Computed values

With r2SCAN+rVV10, we obtain for ThBi2O4S (R-3m) a calculated density of 9.17 g/cm³, a formation energy ΔE_cp relative to the most competing phases of 40 meV atom⁻¹ and a cohesive energy of 5.49 eV/atom.
Calculations on 4H-SiC (P6_3mc) with r²SCAN yield a calculated density of 3.23 g/cm³, a formation energy ΔE_cp relative to the most competing phases of -294 meV atom⁻¹ and a cohesive energy of 6.44 eV/atom. Experimentally, it has a density of 3.21 g/cm³ (4H). Experimentally, SiC (phase not stated) has a cohesive energy of 6.34 eV per atom (bulk 3D crystal).